Computed values

Be<sub>3</sub>MgSe<sub>4</sub> (P-43m) by PET-OMAD-S (machine-learned potential) => bulk modulus 67 GPa